DFT results

Crystal  Space group  System  Functional  Remark  Result
BaSr3Co2Pd2N2  Fmmm  -0.5% biaxial strain in the (010) plane  r²SCAN  -  cell volume per atom 20.7 Å³/atom
VNi  P2_1/m  +1.6% uniaxial strain along [010], other dimensions held  HSE12s  -  N(E) within ~0.2 eV of EF 0.860 states/eV per atom; Fermi velocity averaged over the Fermi surface 3.515 10⁵ m/s; elastic strain energy 3.542 meV per atom; longitudinal stress in uniaxial tension (+) or compression (−) 5.845 GPa
WCuSe2  P63mc  -  HISS  -  cell volume per atom 18.0 Å³/atom
Mg2In  Pmmn  -  MACE-MPA-0 (machine-learned potential)  without LO-TO splitting  maximum zone-center phonon frequency (no LO-TO splitting) 235 cm-1
Cd5SSe3Te  R3m  +2.4% uniaxial strain along [11-20]  Stillinger-Weber (force field)  -  cell volume per atom 28.6 Å³/atom
Pt2SiGe3  P3m1  -  PET-OMat-S (machine-learned potential)  without LO-TO splitting  maximum zone-center phonon frequency (no LO-TO splitting) 369 cm-1
CsRb2Br3F6  C2/m  -  GGA-PBEsol  -  cell volume per atom 28.2 Å³/atom
C3IN  P21/m  at 1.5 GPa  HSE06+D3  -  calculated band gap 3.96 eV
SnVS4  P2/m  -  r2SCAN+D3(BJ)  -  formation energy -0.75 eV atom⁻¹
Ca2ZnO2I2  C2/m  -  r²SCAN  -  volumetric mass density 4.392 g/cm³; nearest-neighbor distance averaged over all atoms 2.360 Å; a-axis lattice constant 11.28 Å; lattice constant b 4.033 Å; β (conventional cell) 121.3 degrees; average distance from the Ca site to its 3 nearest neighbors 2.304 Å
CsRbGaInO4  P2/m  -  r2SCAN+D3(BJ)  -  cell volume per atom 15.0 Å³/atom
ZnHOF  Pmn2_1  -  r2SCAN+D3(BJ)-ATM  -  formation energy -1.82 eV atom⁻¹
Ba2ZrGeO6  Fm-3m  -  GGA-PBEsol  -  Poisson's ratio from the Hill-averaged bulk and shear moduli 0.249; longitudinal sound velocity vl (polycrystalline) 6.764 km/s; transverse elastic wave velocity in the polycrystal 3.909 km/s; Debye temperature ΘD from the average sound velocity 547.7 K
Mg2ScAl  P4/mmm  -  HSE  without LO-TO splitting  maximum zone-center phonon frequency (no LO-TO splitting) 290 cm-1
Sn2Ge2Se3Te  Pm  -  TASK  doubtful  electron effective mass 0.41 mₑ
FrCsTiCl6  F-43m  -  HSE  -  calculated band gap 3.63 eV
Ga2Al2P3As  R3m  -  GGA-PBEsol  -  cell volume per atom 20.9 Å³/atom
InRuIrSn  Imm2  -  HSE  -  cell volume per atom 16.5 Å³/atom
Ti3Fe3Ir3In2Ga  Imm2  -  r2SCAN+rVV10  -  formation energy -0.42 eV atom⁻¹
Hf2C  P-31m  on the lattice of Ta2C  GGA-PBEsol  -  calculated band gap 0.00 eV
HSbS2  C2/m  -  MACE-MPA-0+D3(BJ) (machine-learned potential)  -  minimum optical phonon frequency ω_min at the Γ point (imaginary modes negative) 47.92 cm-1
WCoPt  Imm2  -1% uniaxial strain along [010]  GGA-PBEsol  -  N(E) within ~0.2 eV of EF 0.771 states/eV per atom; Fermi velocity averaged over the Fermi surface 3.982 10⁵ m/s; elastic strain energy 0.891 meV per atom; longitudinal stress in uniaxial tension (+) or compression (−) -2.163 GPa
Cu2AgAl3  P4/mmm  -  GGA-PBEsol  -  formation energy -0.12 eV atom⁻¹
In2SbGaAlAs5  Cm  +3% uniaxial strain along [001]  r²SCAN  -  a-axis lattice constant 20.94 Å; lattice constant b 4.131 Å; c 6.358 Å; volumetric mass density 5.061 g/cm³; nearest-neighbor distance averaged over all atoms 2.524 Å; d_min(Al–first shell) 2.442 Å